Calculated properties

Q: What does harmonic transition-state theory on optB88-vdW//rev-vdW-DF2 give for ScCl3* → ScCl2* + Cl* on Al/Sc-terminated Al3Sc(111) with 3.4 preadsorbed CH3CH(CH2)CH3 per nm² (1.16 nm² cell) (remark: the same calculation in rev-vdW-DF2 missed its lab check on clean surfaces' barriers; the saddle has no imaginary mode on a rigid slab; the layer rearranges into a higher form than its reference, and a lower one may exist; may be too fast, as any rise to the separated fragments isn't counted)?
A: The common logarithm of the reaction probability per surface collision from the gas phase at 300 °C, layer blocking not included is 0.0.

Q: What does one-shot HSE06 on r2SCAN+rVV10 orbitals and geometries give for a free-standing (101) film of 8 cation layers cut from polar orthorhombic (Pca21) Hf0.5Zr0.5O2 (polar axis c, Hf and Zr in alternate planes, at -3% biaxial strain, with 1 × (OH⁻ added on the positive face and H⁺ added on the negative face) per 35 Å² cell) (remark: not checked against measurements; the bare film is only metastable; sensitive to the arrangement of H)?
A: The IP − IP_bare (each from the bulk valence band edge and averaged over both faces) is -0.41 eV.

Q: What does HSE06 on r2SCAN geometries give for an O atom (neighbours Ga at 1.86 Å (which has 4 O), Ga at 1.88 Å (4 O), Zn at 1.95 Å (4 O); 2.94 Å from the defect) at an O vacancy (charge +2; the missing O was bonded to 2 Ga and 1 Zn; nearest metals Ga at 2.3 Å, Ga at 2.5 Å, Ga at 2.6 Å, Zn at 3.1 Å and Ga at 3.4 Å) in amorphous Ga-Zn-O with Ga:Zn = 2:1 (remark: such values missed their lab check; a learned potential made the glass)?
A: The ¹⁷O NMR quadrupolar coupling parameter C_Q is 5.65 MHz and the asymmetry parameter η of the electric field gradient tensor is 0.39.

Task: estimate the DFT (r2SCAN) result for TiSi2 (P6222) (C40 structure, in shear on (0001) along [-12-10], other stresses relaxed).
Answer: d(Si–Si) (most elongated Si–Si bond, shear strain γ = 0%) 2.552 Å, d(Si–Si) (most elongated Si–Si bond, shear strain γ = 1.4%) 2.552 Å, d(Si–Si) (most elongated Si–Si bond, shear strain γ = 3.5%) 2.555 Å, d(Si–Si) (most elongated Si–Si bond, shear strain γ = 7%) 2.562 Å, d(Si–Si) (most elongated Si–Si bond, shear strain γ = 10.5%) 2.575 Å and d(Si–Si) (most elongated Si–Si bond, shear strain γ = 14%) 2.595 Å

Task: estimate the r2SCAN+rVV10 result for a free-standing (100) film of 3 cation layers cut from tetragonal (P42/nmc) HfO2 (indexed on a 3.6 × 3.6 × 5.2 Å cell, bare) (remark: not checked against measurements; the film left that phase as it relaxed, and what it became depends on the search).
Answer: average metal–oxygen bond distance for O bonded to 2 cations on the side with the higher vacuum level 1.96 Å, average Bader charge of 2-fold cation-coordinated oxygen at the higher-vacuum-level surface -1.22 e, average metal–oxygen bond distance for O bonded to 3 cations on the side with the higher vacuum level 2.12 Å and average Bader charge of 3-fold cation-coordinated oxygen at the higher-vacuum-level surface -1.33 e

Task: estimate the DFT (r2SCAN) result for interstitial Cr in MoC (P-6m2) (remark: not checked against measurements).
Answer: heat of solution of Cr from bulk chromium 6.76 eV

Task: estimate the LAK on r2SCAN geometries result for an O atom (neighbours Ga at 1.94 Å (which has 5 O), Zn at 2.02 Å (4 O), Ga at 2.03 Å (4 O), In at 2.31 Å (4 O); 1.83 Å from the defect) at an O vacancy with one H 3.8 Å away (charge 0; as H on metal; the missing O was bonded to 1 In and 2 Ga; the metals nearest to the vacant site are In at 1.5 Å, Ga at 1.8 Å, Zn at 2.3 Å, Ga at 2.8 Å and Zn at 3.7 Å) in amorphous oxide with a metal composition of In:Ga:Zn = 1:2:1 (remark: a learned potential made the glass; this form is never the stable one in HSE06).
Answer: spin-up minus spin-down s-electron count in the atomic PAW sphere 0.005 electrons and p-orbital spin population in the atom's PAW sphere 0.070 electrons

Task: estimate the PBEsol ΔSCF on r2SCAN+rVV10 geometries result for an N atom (in a molecule with no bond to the surface; bonded to 2 C and Ta; N-C 1.44 to 1.45 Å, N-Ta 2.04 Å; one of 4 alike) of intact adsorbed Ta(NMe2)5 on clean NiAl(110) surface (coverage 1.08 per nm²) (remark: its lab check passed, but had no case like this; the hole is probably overscreened in this small cell).
Answer: E_B(N 1s) (E_F = 0, calibrated to one experimental line) 397.75 eV

Q: What does DFT (r2SCAN) give for an O atom (bonded to 2 In and 2 Zn; 2.86 Å from the defect) at an O vacancy (charge 0; the missing O was bonded to 2 In and 2 Zn; nearest metals In at 1.4 Å, Zn at 1.7 Å, In at 2.6 Å, Zn at 2.7 Å and Zn at 3.0 Å) in amorphous In-Zn-O with In:Zn = 1:1 (remark: not checked against measurements; a learned potential made the glass; it may ionize in a larger cell; with the core hole its sign may differ)?
A: The initial-state O 1s core-level binding energy shift relative to the O average in the defect-free film is 0.22 eV and the initial-state O 1s core-level binding energy shift relative to the same atom in the defect-free structure is 0.10 eV.

Q: What does DFT-LDA give for Hf0.5Zr0.5O2:Zn (Pca2₁, 3.12% cation-site substitution, 1.56% of O sites vacant for charge balance) ((001) film at +2% biaxial strain, one quasi-random Zr16Hf15ZnO63 cell, uniform polarization reversal with oxygen crossing the cation planes, through Pbcm) (remark: the same calculation in r2SCAN+rVV10 missed its lab check; real films switch at far lower fields)?
A: The homogeneous-switching coercive field from the path's steepest slope, forward is 14.7 MV/cm and the intrinsic E_c from the steepest slope of the path (backward) is 14.7 MV/cm.

Task: estimate the RPBE//r2SCAN+rVV10 result for the reaction NH3(g) → N(surface) + 3/2 H2(g) on Mo(211) + 12.4 N/nm² (adsorbed on the bare surface) (0.97 nm² cell) (remark: r2SCAN+rVV10 missed its lab check; a rebuilt layer, which a real surface needn't reach; r2SCAN+rVV10's magnetism here may be an artefact).
Answer: mean ΔE_rxn from zero up to this coverage -0.21 eV

Q: What does HISS give for Zr on Si's site next to interstitial H in α-quartz SiO2 (P3221) (net spin 1 μB at charge 0 and 0 μB at charge -1, in a metastable form at charge 0) (remark: one charge is never the lowest (negative U); the carrier moves to other atoms on the way, and a lower barrier may exist; one vibration describes it poorly; such barriers missed their lab check, and real ones can be far lower)?
A: The classical hole capture barrier at charge -1 from the configuration coordinate diagram is 2.06 eV and the non-radiative hole-capture barrier by Marcus theory, starting from charge state -1 is 0.32 eV.

Task: estimate the LAK with a full core hole on r2SCAN geometries result for an O atom (of a hydroxyl; neighbours Ga at 1.91 Å (which has 4 O), Ga at 1.94 Å (5 O); H at 0.970 Å; 0.97 Å from the defect) at interstitial H (charge +1; as a hydroxyl; nearest metals Ga at 2.4 Å, Ga at 2.5 Å, Ga at 2.9 Å, Ga at 3.0 Å and Ga at 3.0 Å) in amorphous Ga-Zn oxide (Ga:Zn = 5:1) (remark: such values missed their lab check; a learned potential made the glass).
Answer: chemical shift of the O K absorption edge onset vs. the same atom with the defect absent 1.74 eV and change in oxygen K-edge X-ray absorption centroid energy from that of the same atom without the defect 1.08 eV

Task: estimate the DFT (PBEsol) result for the band of the antisymmetric N-H stretch of weakly hydrogen-bonded NH2 bonded to Si (one mode per cell) at the reacting site after the step N-HfCl3* + N2H4 → N-HfCl2(NHNH2)* + HCl (earlier: HfCl4 binds at N-H and loses Cl as HCl) on β-Si3N4(0001) with surface densities of 6.0 nm⁻² for NH2 and 6.0 nm⁻² for NH (1.5 nm² cell) (remark: the product may have lower forms).
Answer: avg. bond length (stretching bonds) 1.022 Å

Task: estimate the ωB97M-V/SMD//B3LYP-D4 result for the aqueous cleavage of the B-O bond of B(OH)2-OSi(OH)3 (a cluster model of borosilicate glass) by water (1 further explicit water, in pure water, associative path) (remark: this method missed its lab check; the change with temperature is unreliable).
Answer: activation free energy at 80 °C (largest rise from the reactants or any earlier minimum) 92.1 kJ mol⁻¹, log10 of the Eyring rate constant per bond (s⁻¹) in pure water at 80 °C -0.8, activation free energy at 160 °C (largest rise from the reactants or any earlier minimum) 105.2 kJ mol⁻¹ and log10 of the Eyring rate constant per bond (s⁻¹) in pure water at 160 °C 0.3

Task: estimate the DFT (r2SCAN) result for Hf/C co-substituted wurtzite Al0.67Sc0.33N (4.17% of cation sites Hf, 4.17% of anion sites C) (stress-free, one quasi-random Al30Sc16Hf2C2N46 cell) (remark: the same calculation in HSE06 missed its lab check).
Answer: theoretical VBM–CBM gap (counting any defect levels) 2.64 eV